{"compound": "bare GaN(10-10)", "system": "ordered monolayer of the carboxylic acid C12H25NO2 (R-COOH → RCOO* + H*, R = 11-aminoundecyl, H* on a surface anion), 2.43 molecules per nm², 2 per cell", "method": "rev-vdW-DF2", "remark": "not checked against measurements", "grafting energy per molecule from the vapour onto the ungrafted surface (favourable when negative) [eV]": -4.24, "area-normalised energy of reaction between the uncoated substrate and the vapour (negative when exothermic) [eV/nm²]": -10.3}
{"compound": "(111) face of bare rhodium", "system": "ordered monolayer of the phosphonic acid C11H23O3P (R-PO(OH)2 → RPO3H* + ½ H2, R = undec-10-enyl), surface density 4.6 molecules per nm², 2 in each cell", "method": "BEEF-vdW on rev-vdW-DF2 geometries", "remark": "not checked against measurements", "grafting energy per molecule from the vapour onto the ungrafted surface (favourable when negative) [eV]": -1.62, "work function of the surface without the monolayer [eV]": 5.36}
{"compound": "uncovered (110) surface of TiO2 with the rutile structure", "system": "ordered monolayer of the thiol C6HF5S (R-SH → RS* + H*, R = pentafluorophenyl, H* on a surface anion), surface density 2.61 molecules per nm², 1 in each cell", "method": "r²SCAN+rVV10 on rev-vdW-DF2 geometries", "remark": "not checked against measurements; sensitive to the slab's thickness", "grafting energy per molecule from the vapour onto the ungrafted surface (favourable when negative) [eV]": -1.31}
{"compound": "monoclinic ZrO2(-111) hydroxylated to 4.5 bridging OH nm⁻²", "system": "ordered monolayer of the silanetriol C6H8O3Si (O-H* + R-Si(OH)3 → O-Si(OH)2R* + H2O, R = phenyl), surface density 4.51 molecules per nm², 2 in each cell", "method": "optB88-vdW on rev-vdW-DF2 geometries", "remark": "not checked against measurements; the silanes aren't cross-linked; includes a rearrangement of the surface", "grafting energy per molecule from the vapour onto the ungrafted surface (favourable when negative) [eV]": -1.57}
{"compound": "uncovered (110) surface of GeO2 with the rutile structure", "system": "ordered monolayer of the amine C8H19N (R-NH2 → RNH2*, R = octyl), surface density 2.8 molecules per nm², 1 in each cell", "method": "optB88-vdW on rev-vdW-DF2 geometries", "remark": "not checked against measurements; sensitive to the slab's thickness", "grafting energy per molecule from the vapour onto the ungrafted surface (favourable when negative) [eV]": -2.73}
{"compound": "clean wz-ZnO(10-10) surface", "system": "ordered monolayer of the thiol C2H6S (R-SH → RS* + H*, R = ethyl, H* on a surface anion), surface density 2.98 molecules per nm², 1 in each cell", "method": "rev-vdW-DF2", "remark": "not checked against measurements", "grafting energy per molecule from the vapour onto the ungrafted surface (favourable when negative) [eV]": -2.01, "area-normalised energy of reaction between the uncoated substrate and the vapour (negative when exothermic) [eV/nm²]": -6.0}
{"compound": "bare Pd(111)", "system": "ordered monolayer of the carboxylic acid C11H5F17O2 (R-COOH → RCOO* + ½ H2, R = 1H,1H,2H,2H-perfluorodecyl), 3.81 molecules per nm², 1 per cell", "method": "rev-vdW-DF2", "remark": "not checked against measurements; r2SCAN+rVV10's magnetism here may be an artefact", "grafting energy per molecule from the vapour onto the ungrafted surface (favourable when negative) [eV]": -0.84, "area-normalised energy of reaction between the uncoated substrate and the vapour (negative when exothermic) [eV/nm²]": -3.2, "work function of the surface without the monolayer [eV]": 5.60}
{"compound": "(110) face of bare tantalum", "system": "ordered monolayer of the sulfonic acid C10H5F17O3S (R-SO3H → RSO3* + ½ H2, R = 1H,1H,2H,2H-perfluorodecyl), surface density 3.26 molecules per nm², 1 in each cell", "method": "BEEF-vdW on rev-vdW-DF2 geometries", "remark": "not checked against measurements", "grafting energy per molecule from the vapour onto the ungrafted surface (favourable when negative) [eV]": -3.20, "work function of the surface without the monolayer [eV]": 5.00}
{"compound": "unfunctionalized RuAl(110)", "system": "ordered monolayer of the phosphonic acid C10H6F17O3P (R-PO(OH)2 → RPO3H* + ½ H2, R = 1H,1H,2H,2H-perfluorodecyl), surface density 3.19 molecules per nm², 2 in each cell", "method": "r²SCAN+rVV10 on rev-vdW-DF2 geometries", "remark": "not checked against measurements; r2SCAN+rVV10's magnetism here may be an artefact", "grafting energy per molecule from the vapour onto the ungrafted surface (favourable when negative) [eV]": -2.76, "work function of the surface without the monolayer [eV]": 4.82}
{"compound": "(110) face of bare niobium", "system": "ordered monolayer of the amine C8H19N (R-NH2 → RNH2*, R = octyl), surface density 3.72 molecules per nm², 2 in each cell", "method": "BEEF-vdW on rev-vdW-DF2 geometries", "remark": "not checked against measurements", "grafting energy per molecule from the vapour onto the ungrafted surface (favourable when negative) [eV]": -1.16, "work function of the surface without the monolayer [eV]": 4.67}
{"compound": "bare tetragonal SrTiO3(001), TiO2-ended", "system": "ordered monolayer of the phosphonic acid C8H19O3P (R-PO(OH)2 → RPO3H* + H*, R = octyl, H* on a surface anion), surface density 3.3 molecules per nm², 1 in each cell", "method": "r²SCAN+rVV10 on rev-vdW-DF2 geometries", "remark": "not checked against measurements", "grafting energy per molecule from the vapour onto the ungrafted surface (favourable when negative) [eV]": -4.02}
{"compound": "(0001) face of bare cobalt", "system": "ordered monolayer of the alkyne C8H6 (R-C≡CH → RCC* + ½ H2, R = phenyl), surface density 3.17 molecules per nm², 1 in each cell", "method": "r²SCAN+rVV10 on rev-vdW-DF2 geometries", "remark": "not checked against measurements", "grafting energy per molecule from the vapour onto the ungrafted surface (favourable when negative) [eV]": -2.36, "work function of the surface without the monolayer [eV]": 5.10}